Calculated properties

We ran PBE+D3(BJ) on a two-dimensional crystal of In2TeSe in R3m, rhombohedral (1L nanosheet) and found that its mean nearest-neighbour (NN) spacing is 2.753 Å, its vertical height h between the lowest and highest atoms is 5.492 Å and its lattice parameter a is 4.168 Å.

We ran PBEsol on double perovskite NbYBa2O6 and found that its enthalpy of formation is -3.2 eV atom⁻¹.

When a neutral Ta-site vacancy (3-fold site) in Nb2Ta2C3 in R3m, rhombohedral (28-atom host supercell, chemical potentials taken from the elemental phases) is calculated with PBE, the formation energy is 4.4 eV.

When the IrHfSi2 (100) surface in Pmn2_1, orthorhombic (12.1 Å thick film) is calculated with PBEsol, the calculated energy gap is 0.0 eV.

We ran PBE on Mn2P2As3BrCl2 in Cm, monoclinic (remark: doubtful: it includes the strain energy of another functional's geometry) and found that its enthalpy of formation is -0.2 eV atom⁻¹.

When Cr4TaHfN6 in P3m1, trigonal is calculated with PBE (remark: not the ground state), the D(E) averaged from about 0.4 eV below to about 0.4 eV above E_F is 0.537 states/eV per atom, the spin polarization ratio near the Fermi energy is 29.80 % and the largest local magnetic moment (spin contribution) is 1.718 μB.

When Ti substituting for Ca in CaGe2 in P-3m1, trigonal (1 out of 9) is calculated with PBE (remark: doubtful), the substitution energy is 1.5 eV.

We ran r²SCAN+SOC on a neutral Ba-site vacancy in Sr3Ba in Fm-3m, cubic (supercell of 32 atoms, under barium-rich conditions) (remark: doubtful: it includes the strain energy of another functional's geometry) and found that its formation energy is 0.9 eV.

When the IrMo (11-20) surface in P-6m2, hexagonal (8.3 Å thick film) is calculated with PW91, the calculated energy gap is 0.0 eV. As measured, bulk IrMo (Pmma) has a band gap of 0 eV (a metal, no gap).

We ran PBE on a sheet of ZrSeTe and found that its D(E) averaged from about 0.4 eV below to about 0.4 eV above E_F is 0.248 states/eV per atom.

We ran WC on the Ga3Pt2 (0001) surface in P-3m1, trigonal (5.2 Å thick film) and found that its D(E) averaged from about 0.2 eV below to about 0.2 eV above E_F is 0.404 states/eV per atom.

When Zn substituting for As (8-fold site) in CuYAs2 in P4/nmm, tetragonal (1 out of 16) is calculated with PBE, the D(E) averaged from about 0.4 eV below to about 0.4 eV above E_F is 0.214 states/eV per atom.